DFT results

Compound & Symmetry & Case & Theory & Remark & Result \\
\hline
orthorhombic ordered Ge$_{0.5}$Si$_{0.5}$O$_2$ & Pmn2$_1$, #31 & (100) slab, thickness t = 4.2 Å & HSE06@PBE & - & calculated E$_g$ 2.07 eV \\
D019 Ti3Sn & P63/mmc & (0001) surface, 4.8 Å film & AM05 & - & work function φ 3.84 eV \\
trigonal Cd$_2$PCl & P3m1, #156 & $\mathrm{Bi_{Cd}}$ (3-fold site), 16.7% Bi doping & PBE & - & calculated widest band gap in the vicinity of the Fermi level 0.504 eV; calculated HOMO-LUMO energy gap ΔE$_{HL}$ 0.000 eV \\
trigonal K$_2$PtSi$_2$ & P$\bar{3}$m1, #164 & (11$\bar{2}$0) slab, thickness t = 11.5 Å & PET-OMat-S (machine-learned potential) & doubtful: the cells may differ in a second way, such as a distortion that only some of them made, so their differences needn't come from the stated change & surface energy 0.16 J m-2 \\
rhombohedral Sn$_4$As$_3$ & R$\bar{3}$m, #166 & (10$\bar{1}$1) slab, thickness t = 7.2 Å & PBE & - & average nearest-neighbour interatomic distance 2.779 angstrom; slab thickness between the outermost nuclei 5.983 angstrom; shortest interatomic contact 2.722 angstrom \\
orthorhombic CoNiCuPd & Pmm2, #25 & - & SevenNet-l3i5 (machine-learned potential) & - & Voigt–Reuss–Hill shear modulus 59.69 GPa; aggregate Young's modulus Y (VRH) 161.3 GPa; highest Γ-point phonon frequency of the simulation cell 278.8 cm^-1; Poisson's ratio (Hill) 0.351; longitudinal wave velocity of the polycrystalline aggregate 5.167 km/s; transverse wave speed c$_T$ in a polycrystalline solid 2.474 km/s \\
Li & - & (110) film, about 11 Å thick & PBEsol & - & mean density of states in a window of roughly ±0.2 eV centred on E$_F$ 0.530 states/eV per atom \\
Sn4SSe7 & Pm & neutral S-on-Se antisite (site 2 of 7), 24-atom cell, from the pure elements & r²SCAN+D3(BJ) & - & formation energy E$_f$ -0.18 eV \\
NbTe$_{4}$W & Cm, No. 8 & free-standing 2D crystal, 3 layers & rVV10 & - & average nearest-neighbour interatomic distance 2.778 angstrom; geometric thickness (center to center of the outermost atoms) 17.86 angstrom; average interlayer distance d 7.006 angstrom \\
cubic hafnium phosphide & Fm$\bar{3}$m, #225 & (001) slab, thickness t = 10.5 Å & PBE & - & work function φ 3.63 eV \\
NaBi & P4/mmm & Ti substituting for Na, 1 in 16 & PBE & - & length of lattice vector a 3.501 angstrom; c lattice constant 4.752 angstrom; mean dopant–neighbour distance over the 12 closest atoms 3.320 angstrom; relative variation of the volume per atom 0.222 % \\
α-calcium fluoride & - & neutral $\mathrm{V_{F}}$, supercell of 24 atoms, under calcium-rich conditions & optB88-vdW & - & formation energy E$_f$ 0.70 eV \\